Simulation summary

Within HSE06 hybrid DFT, a W_Sn center in tetragonal rutile stannic oxide (charge +1, spin 1/2, about D2h symmetry, nucleus: O with 3 Sn at 2.05 to 2.06 Å, 4.98 Å from the atom with the most spin, mean of 4 alike) (remark: sensitive to the k-mesh; rough, as it's sensitive to the k-mesh) is found to have a ¹⁷O isotropic hyperfine coupling constant of -0.79 MHz and an anisotropic part b of the ¹⁷O hyperfine interaction (A∥ = a_iso + 2b) of -0.55 MHz. V_Be-Li_Be in wurtzite beryllia (P6_3mc, hexagonal) (ground-state structure at each charge state q) was studied in HSE06 hybrid DFT (remark: not checked against measurements), where its minimum eigenvalue of the elastic dipole tensor P(q = -1), electron chemical potential at the VBM (positive for a defect that expands the host) equals 4.2 eV, its middle eigenvalue of the elastic dipole tensor, charge state -1, E_F at the valence band maximum (positive for lattice expansion) equals 12.6 eV and its maximum principal elastic dipole, charge -1, E_F − E_VBM = 0 (positive for expansion) equals 17.1 eV. Within harmonic transition-state theory on RPBE//rev-vdW-DF2, H2_ads → 2 H_ads on Ru(0001) (CH3 precoverage = 6.9 nm⁻²) (cell cross-section 1.02 nm^2) is found to have a log10 k_b (s⁻¹ per site, unit coverages) at 300 °C of 10.9 and a log10 of the unblocked reaction probability per gas-surface encounter at 300 °C (no blocking by the layer) of -1.0. the gas-phase dissociation LaH(iPr)2⁻ (rearranged) → LaH(iPr) + iPr⁻ was studied in ωB97M-V//ωB97X-D3(BJ) (remark: not checked against measurements), where its reaction energy for dissociation at 0 K equals 3.14 eV. Within r2SCAN meta-GGA, Li_i-Mg_Si in α-quartz silicon dioxide (overall spin moment 1 μB when the defect charge is 0, 0 μB when it is -1) (remark: such values missed their lab check) is found to have an emission bandwidth at 0 K for electron capture by a center of charge 0 of 0.56 eV. the reaction Rh(acac)(cod)* → Rh(acac)* + cod* on Rh(111) precovered with 15.9 Zn per nm² (1.57 nm² cell, acac: acetylacetonate, cod: 1,5-cyclooctadiene) was studied in harmonic transition-state theory on rev-vdW-DF2 (remark: this method missed its lab check on clean surfaces' barriers; only an estimate, as no saddle converged; may be too fast, as any rise to the separated fragments isn't counted), where its decadic logarithm of the forward rate coefficient in s⁻¹ at 200 °C equals -1.3, its decadic logarithm of the forward rate coefficient in s⁻¹ at 300 °C equals 1.4, its decadic logarithm of the forward rate coefficient in s⁻¹ at 400 °C equals 3.4 and its log10 of the reactive sticking coefficient at 300 °C equals -9.7. the Σ59 (553)[1-10] symmetric tilt grain boundary in fcc Cu (pulled along its normal at 0 K with the lateral lattice held, 50-site bicrystal 2.5 Å across at its narrowest with boundaries 12 Å apart, 450 eV cutoff) was studied in r2SCAN meta-GGA (remark: not checked against measurements; a rearranged structure's, as it gave way in part first, so it may depend much on the loading steps; usually a few % past an instability), where its theoretical strength σ_th (maximum normal stress in tension) equals 12.5 GPa. polar orthorhombic (Pca21) ZrO2 with La on 6.25% of the cation sites and Cl on 3.12% of the anion sites (stress-free, one quasi-random Zr30La2O62Cl2 cell, uniform polarization reversal with oxygen crossing the cation planes, through Pbcm) was studied in HSE06 on r2SCAN+rVV10 geometries (remark: not checked against measurements), where its energy barrier for polarization reversal equals 130.2 meV per formula unit. N on O's site next to N on O's site in bixbyite In2O3 (Ia-3) (charge +1, C2 symmetry, atom: the other of the defect's two N, with 1 N, 3 In and 1 O as neighbours) was studied in r2SCAN meta-GGA, where its ω_E (stiffest axis, all other atoms clamped) equals 734 cm⁻¹, its Einstein wavenumber along the intermediate principal axis (all other atoms fixed) equals 437 cm⁻¹ and its lowest vibrational wavenumber from the single-atom partial Hessian (all other atoms frozen) equals 432 cm⁻¹. Y_Hf-La_Hf in HZO (HfZrO4) (Pc, monoclinic) (ordered alloy, ground-state structure in each charge state) was studied in HSE06 hybrid DFT (remark: the pair may not be bound; its two charges lie on unlike sites or axes; not checked against measurements), where its (0/-2) charge transition level above the VBM at -1.5% hydrostatic volume change equals 1.211 eV, its (0/-2) charge transition level above the VBM at +1.5% hydrostatic volume change equals 1.156 eV, its (0/-2) charge transition level above the VBM at -2% biaxial strain in the (001) plane equals 1.231 eV, its (0/-2) charge transition level above the VBM at +2% biaxial strain in the (001) plane equals 1.141 eV, its defect level E(0/-2) − E_v, uniaxially stressed along [100] to -1% strain equals 1.150 eV and its defect level E(0/-2) − E_v, uniaxially stressed along [100] to +1% strain equals 1.211 eV. Within r2SCAN+rVV10, the reaction B-C + HBr → B-Br + H-C of one molecule with one B-C bond in a-SiBCN (8 at.% H, Si28B24N54C8H10 supercell) (at one 1.63 Å bond picked for a low transition state, with the attacked B bonded to 2 N and 1 C, and the leaving C to 3 B and 1 Si at angles of 99°, 117° and 120° to the bond, in the product) (remark: the glass is a bond-switching model; the molecule splits at another bond first) is found to have a Bader atomic charge Q of the attacked boron centre of 2.13 e, a QTAIM charge of the leaving C atom of -2.04 e, a Bader charge of the bromine from the molecule of -0.62 e and a partial charge (Bader) on the transferred H of -0.02 e. Within r2SCAN meta-GGA, C on Si's site with added F near the interface of nitrided SiO2 on the polar faces of 4H-SiC (0.7 Å deep on the 4H-SiC side of interface 1, nitrided SiO2/Si-face 4H-SiC(0001)) (remark: one site in one model; not checked against measurements) is found to have a reaction energy ΔE for passivation with F2 molecules as the atom reservoir (ΔE < 0 if exothermic, E_F at midgap in 4H-SiC) of -4.39 eV and a passivation energy E_pass (HF in, 1/2 H2 out, negative = exothermic) at midgap Fermi level of 4H-SiC of -1.58 eV. Within r2SCAN+rVV10, rock-salt Zn0.67Mg0.33O doped with 16.7 at.% Sr (cation basis) (unstressed, disorder represented by a single Zn24Mg16Sr8O48 quasirandom cell) is found to have an effective coordination number of O of 4.7 and an average bond length of O of 2.117 Å. Within r2SCAN+rVV10, pyridine adsorbed on AlN(0001), with three F for every four top Al atoms (coverage 1.00 per nm², intact) (remark: not checked against measurements; the slab has an unscreened polarization field; a bond of the surface opens) is found to have an energy of adsorption, negative when adsorption is favorable of -2.43 eV. An O atom (bonded to 3 Ga; 3.64 Å from the defect) (the lower in coupling of 2 such) at interstitial H (charge +1; as a hydroxyl; nearest metals Ga at 2.3 Å, Ga at 2.4 Å, Ga at 2.6 Å, Ga at 3.3 Å and Ga at 3.3 Å) in amorphous Ga-Zn oxide (Ga:Zn = 2:1) was studied in r2SCAN meta-GGA (remark: such values missed their lab check; a learned potential made the glass; the sign means little, as η is near 1), where its ¹⁷O quadrupole coupling constant (C_Q) equals 4.26 MHz and its asymmetry η_Q of the quadrupole coupling tensor equals 0.93. Within r2SCAN meta-GGA, an O atom (bonded to 2 In and 1 Ga; to 2 In and 2 Ga without the defect; 2.76 Å from the defect) at an O vacancy (charge 0; the missing O was bonded to 1 In, 1 Ga and 1 Zn; nearest metals Zn at 1.6 Å, Ga at 1.6 Å, In at 2.2 Å, Ga at 3.2 Å and Ga at 3.7 Å) in In-Ga-Zn oxide (amorphous, 3:2:1 metal atomic ratio) (remark: such values missed their lab check; a learned potential made the glass) is found to have a ¹⁷O quadrupole coupling constant (C_Q) of -3.39 MHz and an asymmetry η_Q of the quadrupole coupling tensor of 0.70. Within r2SCAN meta-GGA, a Ca_i center in Ta5N6 (P6_3/mcm, hexagonal) is found to have a q_Bader(Ca) of 1.34 e, a magnetic moment on the Ca atom of 0 μB, a trace of the relaxation volume tensor of 10.9 Å^3 and a nearest Ca–N separation of 2.25 Å. Within PBEsol ΔSCF on r2SCAN+rVV10 geometries, a C atom (in a molecule with no bond to the surface; bonded to 3 H and Si; one of 3 alike) of intact adsorbed SiMe3(NMe2) on hydroxylated α-Al2O3(0001) slab carrying 15.3 bridging OH groups per square nanometer of surface (coverage 0.73 × 10¹⁴ cm⁻²) (remark: not checked against measurements) is found to have a shift in carbon 1s binding energy from its value for C bonded to 3 H and one Si in N,N-dimethyltrimethylsilylamine vapour of -0.85 eV. Within rev-vdW-DF2, the MoSi2(112) surface reaction MoF6* → MoF5* + F* (tetragonal structure, Si-terminated slab, 7.3 at./nm² of preadsorbed F) (cell cross-section 1.24 nm^2) (remark: the surface itself rearranges; the layer rearranges into a higher form than its reference, and a lower one may exist; may include a further rebuilding of the surface; the saddle is mainly another motion than the bond's breaking) is found to have a TS Mo···F distance (bond cleavage) of 3.20 Å, an absolute value of the transition-state imaginary frequency, frozen slab of 30 cm⁻¹, a net charge on the adsorbate at the saddle point (Bader partitioning) of -1.50 e and a zero-point energy correction to the forward activation energy of 0.00 eV. the ligand dissociation step Ni(cyclo[CCHCHCHCH])(NO)(ad) → cyclo[CCHCHCHCH](ad) + Ni(NO)(ad) on the Al-terminated (100) facet of NiAl was studied in harmonic transition-state theory on rev-vdW-DF2 (remark: this method missed its lab check on barriers; a lower path, on which other bonds change too, may exist), where its log10 k_b (s⁻¹ per site, unit coverages) at 300 °C equals 6.6. antipolar orthorhombic (Pbca) Hf0.5Zr0.5O2 with La on 6.25% of the cation sites and Ta on 6.25% of the cation sites (clamped to the polar phase's (001) plane at -2% biaxial strain, in its own lowest orientation, one quasi-random Hf14Zr14La2Ta2O64 cell) was studied in DFT (PBEsol) (remark: not checked against measurements), where its relative energy (polar Pca2_1 film = 0) equals -40.7 meV per formula unit. A Zn atom (bonded to 4 O; 3.59 Å from the defect) at interstitial H (charge +1; as a hydroxyl; nearest metals Zn at 2.4 Å, Zn at 2.6 Å, In at 2.7 Å, In at 2.9 Å and In at 2.9 Å) in amorphous In-Zn mixed oxide with a molar In-to-Zn ratio of 2:1 was studied in r2SCAN meta-GGA (remark: not checked against measurements; a learned potential made the glass; without the cell's charged background, about 0.2 eV higher per unit of positive charge; with the core hole its sign may differ), where its initial-state Zn 1s binding energy relative to the average for zinc in the defect-free film equals -0.23 eV and its Zn 1s binding energy shift without final-state effects, relative to the same atom in the absence of the defect equals 0.07 eV. oxygen vacancy (V_O) in amorphous indium zinc oxide with In:Zn = 1:2 (156-atom supercell, sample 7) was studied in HSE06 (relaxed in HSE06) + transition-state theory with r2SCAN prefactors (remark: a learned potential made the glass; not checked against measurements), where its log₁₀(D₀ / cm² s⁻¹) for charge state +2, 100–400 °C equals -1.4. Within ωB97M-V//r2SCAN+rVV10, aniline adsorbed on amorphous Si3N4 with 4.3 F and 4.3 NH per nm² (coverage 0.86 per nm², intact) (remark: not checked against measurements; one small patch, and a learned potential made the glass; the surface is metastable, as it has a lower form) is found to have an energy of adsorption, negative when adsorption is favorable of -0.98 eV.